Al1 Mn1 Pt1(11-20) (space group P6₃/mmc, hexagonal), 8.6 Å thin film; BEEF-vdW; workfunction: 4.94 eV
HfTa2TiO8 (space group Cm), neutral O vacancy (site 7 of 8), 36-atom cell; PBEsol (remark: doubtful: the average over energy may be far from the value at the Fermi level itself, and can even change the other way); DOS near EF (about ±0.4 eV): 0.289 states/eV per atom
Au2 Cu8 Ge1(110) (space group C2/m, monoclinic), 9.6 Å thin film; HISS; DOS near EF (about ±0.2 eV): 0.261 states/eV per atom
Cl2 P1 Rh1 (space group P3m1, trigonal); r²SCAN+D3(BJ); mean atomic volume: 19.7 Å3/atom
Mo1 Si3 Ti4 (space group Cmmm, orthorhombic), neutral missing Ti atom, 32-atom supercell; r2SCAN; DOS near EF (about ±0.4 eV): 0.679 states/eV per atom
Al8 Mo3 (space group C2/m, monoclinic); optB88-vdW; DOS near EF (about ±0.4 eV): 0.194 states/eV per atom
ScSnTe (space group P4/nmm), (101) surface, 11.1 Å film; HSE06 (remark: doubtful); DOS near EF (about ±0.2 eV): 0.149 states/eV per atom
Cu2 Ni1 Zn3 (space group P-3m1, trigonal); PBEsol; DOS near EF (about ±0.4 eV): 0.363 states/eV per atom
Fr1 Li1 Po1 (space group P4/nmm, tetragonal); r2SCAN; length of lattice vector a: 5.233 angstrom; c-axis length: 8.662 angstrom
PtNi2Al3 (space group Pmmm), Si substituting for Al (next to 6 Al, 6 Ni and 2 Pt), 1 in 12; r2SCAN; length of lattice vector a: 2.944 angstrom; cell length b: 5.815 angstrom; c-axis length: 8.828 angstrom; ⟨d⟩ from the doped site to its 14 NNs: 2.660 angstrom; lattice volume change on a per-atom basis: -0.487 %
Au3 Cu1 Mg4 (space group R-3m, rhombohedral), neutral antisite Mg on the Cu sublattice, vs. pure elements, 32 atoms/cell; PET-OMat-S (machine-learned potential); E_f: -0.04 eV
BaCuSn (space group C2/m), (010) surface, 8.7 Å film; r2SCAN; surface energy per unit area: 0.87 J m-2
Zr5P2Se4 (space group C2/m), neutral Se vacancy (3-fold site), 33-atom cell; HSE06+D3(BJ); DOS near EF (about ±0.4 eV): 0.323 states/eV per atom
Au1 Pd8 Zn2 (space group Immm, orthorhombic), Cd dopant on a Zn site, 1-in-6 replacement; HSE06; energy of substitution: 0.60 eV
Zn3Al2Zr3N8 (space group Cm), neutral Zr vacancy (site 2 of 2), 32-atom cell, from the pure elements; r²SCAN+rVV10; E_f: 9.89 eV
Ni1 S2, (100)-oriented slab, about 9 Å thick, with selenium in place of the outermost sulfur; HSE06; calculated E_gap: 0.00 eV
ilmenite-type ZnTiO₃, Ir dopant on a Ti site, 12.5% Ir doping; HSE06; calculated widest band gap in the vicinity of the Fermi level: 1.645 eV; calculated energy gap between occupied and unoccupied states: 1.608 eV; net spin magnetization integrated over the cell: 1 μB; highest spin moment of any atom: 0.717 μB; vs experiment: undoped ZnTiO3 (R-3): band gap 3.06 eV
Ag1 Ca2 Ga5 (space group Cmcm, orthorhombic); r2SCAN; incompressibility: 59 GPa
Ni5 Ru1(001) (space group Pmmn, orthorhombic), 10.0 Å thin film; HISS (remark: doubtful: it includes the strain energy of another functional's geometry); surface energy per unit area: 1.79 J m-2
F8 Ge2 Sn1 (space group C2/m, monoclinic); rev-vdW-DF2; formation enthalpy: -2.30 eV/atom
O4 Os1 Rb2 (space group I-42m, tetragonal); r2SCAN; incompressibility: 16 GPa
In2Ti2O7 (space group C2/m); PBEsol; mean atomic volume: 13.7 Å3/atom
Au1 Ba4 Rh2 Zn1 (space group P-6m2, hexagonal), neutral antisite Zn on the Au sublattice, 32-atom supercell; r2SCAN; average outward displacement of the defect's nearest neighbors: -0.168 angstrom; largest displacement of a host atom: 0.168 angstrom
C14 HfFe₂ (space group P6₃/mmc, hexagonal), Sc dopant on a Hf site, 1-in-12 replacement; PBEsol; energy of substitution: 0.16 eV
Al3 Hf2 Ti2 (space group Cmmm, orthorhombic), Zr dopant on a Hf site, 1-in-8 replacement; r²SCAN+D3(BJ)-ATM; energy of substitution: -0.03 eV
WCo4NiSi9 (space group R3m), neutral Si vacancy (site 5 of 9), 45-atom cell, from the pure elements; HSE06 (remark: doubtful: it includes the strain energy of another functional's geometry); E_f: 2.79 eV
In3BP4 (space group Pmm2); AM05; calculated E_gap: 0.37 eV
RbBi2Br7 (space group P-1), (010) surface, 9.1 Å film; HISS; calculated smallest valence-to-conduction band gap at the same k-point: 4.096 eV
As1 O3 Sb1 (space group P2₁/c, monoclinic), atomically thin sheet, 1L; TM; IP: 6.02 eV
Zr2Fe8Si3Ge (space group Amm2); rMS-RPBEl; net magnetization: 0.57 Bohr magnetons per atom
Au1 Zn2 Zr1(110) (space group Fm-3m, cubic), 9.0 Å thin film; TM; workfunction: 4.30 eV
Mo1 S8 Ta1 W2 (space group Cm, monoclinic), neutral antisite Mo on the W sublattice (site 2 of 2), 24-atom supercell; r²SCAN+D3(BJ); DOS near EF (about ±0.4 eV): 0.237 states/eV per atom